DFT results

Compound, Space group, Functional, Result
β-Sr2SiO4, -, r2SCAN, elastic constant (C44) 49.3 GPa; elastic constant (C55) 36.7 GPa; elastic constant (C66) 55.7 GPa; elastic constant (C15) -9.7 GPa; elastic constant (C25) -3.2 GPa; elastic constant (C35) 1.3 GPa
Eu2Si, "Pnma, No. 62", r2SCAN, elastic constant (C44) 20.7 GPa; elastic constant (C55) 21.3 GPa; elastic constant (C66) 29.4 GPa
La4Y3S8, C2/m, r²SCAN+rVV10, elastic constant (C44) 26.5 GPa; elastic constant (C55) 28.6 GPa; elastic constant (C66) 29.9 GPa; elastic constant (C15) -1.2 GPa; elastic constant (C25) 0.1 GPa; elastic constant (C35) -0.7 GPa
ZnPdNi2Sc4, "R-3m, No. 166", r2SCAN, elastic constant (C11) 160 GPa; elastic constant (C12) 85.5 GPa; elastic constant (C13) 78.9 GPa; elastic constant (C33) 168 GPa; elastic constant (C44) 30.4 GPa; elastic constant (C14) -8.3 GPa